Calculated properties

According to HSE06 on r2SCAN geometries, an O atom (bonded to 2 Ga and 1 Zn; 3.42 Å from the defect) at interstitial H (charge -1; as a hydroxyl; nearest metals Ga at 2.5 Å, Ga at 2.7 Å, In at 2.7 Å, Zn at 2.7 Å and Ga at 2.8 Å) in non-crystalline InGaZnO4 (remark: such values missed their lab check; a learned potential made the glass; it may ionize in a larger cell; metals trap two of the electrons, and in HSE06 such forms are almost never as stable as charge +1; includes a lasting rearrangement of the glass) has a C_Q (e²qQ/h) of ¹⁷O of 5.99 MHz.